{"compound": "MgCdZn2S4", "space_group": "R3m", "method": "r2SCAN", "directionally averaged hole effective mass (harmonic mean) [m_e]": 0.583}
{"compound": "scandium orthotantalate", "space_group": "P21/c, no. 14", "method": "PBEsol", "directionally averaged hole effective mass (harmonic mean) [m_e]": 2.697, "G_VRH [GPa]": 100.7, "modulus of elasticity (Hill average) [GPa]": 260.2, "Poisson's ratio (Voigt–Reuss–Hill average)": 0.291, "longitudinal sound velocity vl (polycrystalline) [km s⁻¹]": 7.107}
{"compound": "Na3ClBr2", "space_group": "P-3m1, no. 164", "method": "PBEsol+SOC", "directionally averaged hole effective mass (harmonic mean) [m_e]": 1.044, "G_VRH [GPa]": 13.01, "modulus of elasticity (Hill average) [GPa]": 32.77, "C11 [GPa]": 39.12, "C12 [GPa]": 13.28}
{"compound": "AuCaBaAs", "space_group": "F-43m, no. 216", "method": "PBEsol", "directionally averaged hole effective mass (harmonic mean) [m_e]": 0.249, "G_VRH [GPa]": 20.13, "modulus of elasticity (Hill average) [GPa]": 52.98, "C11 [GPa]": 94.69, "C12 [GPa]": 24.67}